Within SevenNet-l3i5 (machine-learned potential), SrIn2O4 [Cmcm] is found to have an energy of formation of -1.9 eV/atom.
BaCu2 [Fd-3m] was studied in r²SCAN+rVV10, where its energy of formation equals 0.2 eV/atom.
HfO4V [I4_1md] was studied in r2SCAN, where its energy of formation equals -3.1 eV/atom.
Within r²SCAN+SOC, Ca4Cu2SbAsBi2 [Cm] (remark: doubtful: it includes the strain energy of another functional's geometry) is found to have an energy of formation of -0.8 eV/atom.
Within r2SCAN, Ir7PdSi4 [I-42m] is found to have an energy of formation of -0.6 eV/atom.
Within LDA, S3SeSnTa [P3m1] is found to have an energy of formation of -0.7 eV/atom.
CHf3N3Zr [Amm2] was studied in r2SCAN, where its energy of formation equals -1.8 eV/atom.
Within HSE06, RhRuScZr [F-43m] is found to have an energy of formation of -1.0 eV/atom.
Ba4Nb2O9 [P63/m] was studied in SevenNet-l3i5+D3(BJ) (machine-learned potential), where its energy of formation equals -2.9 eV/atom.
BaHLiO [P4/nmm] was studied in r²SCAN+D4, where its energy of formation equals -1.7 eV/atom.
BaHN [I4mm] was studied in r2SCAN, where its energy of formation equals -0.7 eV/atom. Experiment gives BaHN (Fm-3m) a formation enthalpy of -53.8 kcal/mol (298 K).
AgBr3ClCsCuTl [P1] was studied in PET-MAD-S 1.6 (machine-learned potential), where its energy of formation equals -1.1 eV/atom.
CaRuCu2 [R3m] was studied in PBEsol, where its energy of formation equals 0.2 eV/atom.
Within AM05, CsHg2Li2RbSe4 [Cmm2] is found to have an energy of formation of -1.0 eV/atom.
Cl6MgScTl [P312] was studied in LDA, where its energy of formation equals -2.0 eV/atom.
AgAlMnTe3 [P1] was studied in SevenNet-l3i5 (machine-learned potential), where its energy of formation equals -0.3 eV/atom.